When intermetallic PtAg14Au (#38) is calculated with r²SCAN, the states at the Fermi level per eV per atom of its element (Pt 5d) is 0.34, the states at the Fermi level per eV per atom of its element (Ag 4d) is 0.044 and the states at the Fermi level per eV per atom of its element (Au 5d) is 0.086.
We ran r²SCAN on intermetallic Y2CoCu (#11) and found that its states at the Fermi level per eV per atom of its element (Y 4d) is 0.75, its states at the Fermi level per eV per atom of its element (Co 3d) is 0.63 and its states at the Fermi level per eV per atom of its element (Cu 3d) is 0.077.
When intermetallic Pd3Zn5 (#65) is calculated with r²SCAN, the states at the Fermi level per eV per atom of its element (Pd 4d) is 0.24 and the states at the Fermi level per eV per atom of its element (Zn 3d) is 0.007.
We ran r²SCAN on intermetallic Mg3Cu2Ga (#227) and found that its states at the Fermi level per eV per atom of its element (Cu 3d) is 0.073, its states at the Fermi level per eV per atom of its element (Ga 4s) is 0.044 and its states at the Fermi level per eV per atom of its element (Ga 4p) is 0.37.
When intermetallic RhCu2Zn6 (#12) is calculated with r²SCAN, the states at the Fermi level per eV per atom of its element (Rh 4d) is 0.49, the states at the Fermi level per eV per atom of its element (Cu 3d) is 0.072 and the states at the Fermi level per eV per atom of its element (Zn 3d) is 0.006.
When Ce2Ni7-type La2Ni7 is calculated with r²SCAN, the states at the Fermi level per eV per atom of its element (La 5d) is 0.31, the states at the Fermi level per eV per atom of its element (La 4f) is 0.041 and the states at the Fermi level per eV per atom of its element (Ni 3d) is 0.65.
We ran r²SCAN+rVV10 on radium strontium arsenide (RaSrAs6) (#8) and found that its states at the Fermi level per eV per atom of its element (Ra 6d) is 0.028, its states at the Fermi level per eV per atom of its element (Sr 4d) is 0.027, its states at the Fermi level per eV per atom of its element (As 4s) is 0.006 and its states at the Fermi level per eV per atom of its element (As 4p) is 0.055.
When Sr2AgIn (Fm-3m) is calculated with r²SCAN, the states at the Fermi level per eV per atom of its element (Sr 4d) is 0.56, the states at the Fermi level per eV per atom of its element (Ag 4d) is 0.063, the states at the Fermi level per eV per atom of its element (In 5s) is 0.016 and the states at the Fermi level per eV per atom of its element (In 5p) is 1.52.
When yttrium palladium antimonide (Y3Pd12Sb) (#123) is calculated with r²SCAN, the states at the Fermi level per eV per atom of its element (Y 4d) is 0.29, the states at the Fermi level per eV per atom of its element (Pd 4d) is 0.12, the states at the Fermi level per eV per atom of its element (Sb 5s) is 0.027 and the states at the Fermi level per eV per atom of its element (Sb 5p) is 0.49.
When Zr2TiNi3PdAs4 (#6) is calculated with r²SCAN, the states at the Fermi level per eV per atom of its element (Zr 4d) is 0.22, the states at the Fermi level per eV per atom of its element (Ti 3d) is 0.42, the states at the Fermi level per eV per atom of its element (Ni 3d) is 0.17, the states at the Fermi level per eV per atom of its element (Pd 4d) is 0.067, the states at the Fermi level per eV per atom of its element (As 4s) is 0.005 and the states at the Fermi level per eV per atom of its element (As 4p) is 0.068.
We ran r²SCAN on La2C2S (#15) and found that its states at the Fermi level per eV per atom of its element (La 5d) is 0.37, its states at the Fermi level per eV per atom of its element (La 4f) is 0.095, its states at the Fermi level per eV per atom of its element (C 2p) is 0.23 and its states at the Fermi level per eV per atom of its element (S 3p) is 0.058.
When intermetallic Sc5Ni4Rh (#123) is calculated with r²SCAN, the states at the Fermi level per eV per atom of its element (Sc 3d) is 0.46, the states at the Fermi level per eV per atom of its element (Ni 3d) is 0.43 and the states at the Fermi level per eV per atom of its element (Rh 4d) is 0.21.